Calculated properties

* Mg2CoV2O8 (space group Cmce): r2SCAN+U a-axis electron effective mass 3.6 mₑ, electron m* (∥ c) 5.1 mₑ, electron effective mass along the b axis 19 mₑ
* ScTiIn₂ (space group P4/mmm): r2SCAN bulk modulus 82 GPa
* ZrTaPd14 (space group P4/mmm): r2SCAN maximum ρλ over the transport axes 15.2 ×10⁻¹⁶ Ω m²
* Y3Sc4S8 (space group C2/m): r2SCAN maximum ρλ over the transport axes 18.3 ×10⁻¹⁶ Ω m²
* Li4Sr3Si2N6 (space group C2/m): r2SCAN shifted to the HSE06 gap photon energy at which the direct absorption coefficient reaches 1 μm⁻¹ 3.26 eV, calculated blueshift of the absorption onset from the bandgap 0.04 eV, photon energy at which the direct absorption coefficient reaches 10 μm⁻¹ 4.54 eV, α_dir(589 nm) 0.00 per μm, photovoltaic efficiency limit of a 0.5 μm film from direct optical transitions 2.4 %
* Sc₄MgCo₃ (space group P4/mmm): r2SCAN Sc 3d projected DOS at the Fermi level (states/eV per Sc atom) 0.32, Co 3d projected DOS at the Fermi level (states/eV per Co atom) 0.13
* LaRu₂Ga₂B (space group P4/mmm): r2SCAN shear modulus G 101 GPa, modulus of elasticity in tension 247 GPa, Poisson's ratio 0.22, mass density 8.23 g/cc, bulk modulus under hydrostatic loading 143 GPa, universal anisotropy 0.30
* Li₄Si₂H (space group Cmmm): r2SCAN wavelength of the dip in R(λ) 700 nm, reflectance at the dip 24 %
* Ba₂Ru₇O₁₈ (space group P1̄): r2SCAN principal EFG component V_zz at the Ba site 4.78 ×10²¹ V/m², asymmetry parameter η of the Ba EFG tensor 0.98, magnitude of the Ba quadrupole coupling constant 27.3 MHz, frequency of the uppermost Ba NQR line 15.7 MHz
* K₂CdSb₂ (space group C2/m): r2SCAN+rVV10 volume per atom 32.9 Å³ per atom
* Mn (elemental manganese) (space group Cmcm): r2SCAN wavelength of the dip in R(λ) 650 nm, reflectance at the dip 40 %
* Sc₆AsSe₃S₂ (space group C2/m): r2SCAN calculated bandgap 0.00 eV